Calculated properties

Lu2MgGe2 [P4/mbm]
functional: r2SCAN meta-GGA
imaginary dielectric function ε_2 (interband only) at 3 eV: 15
imaginary dielectric function ε_2 (interband only) at 5 eV: 9.1

rhombohedral La₂PdPt₆B [#166]
functional: r2SCAN meta-GGA
absorption cross section per unit volume of a small sphere in water from 400 to 700 nm: 17 μm²/μm³
absorption cross section per unit volume of a small sphere in water from 700 to 1350 nm: 5.5 μm²/μm³

orthorhombic Ru₂Al [#63]
functional: r2SCAN meta-GGA
remark: metallic, and in good metals electrons carry most of the heat
Pugh's ductility index (B/G): 1.80
speed of sound (longitudinal): 6.84 km/s
transverse acoustic velocity: 3.87 km/s
mean sound velocity v_m: 4.30 km/s
Debye temperature: 539 K
minimum lattice thermal conductivity κ_min: 1.4 W m-1 K-1

tetragonal GdBiCu₂O₂S₂ [#99]
functional: r2SCAN shifted to the HSE06 gap
calculated absorption threshold measured from the band-gap energy: 0.04 eV
direct-transition absorption onset at α = 10 × 10⁴ cm⁻¹: 2.84 eV
α_dir(589 nm): 2.7 per μm
limiting efficiency of a 0.5-micrometre-thick solar cell based on the direct absorption spectrum: 25.7 %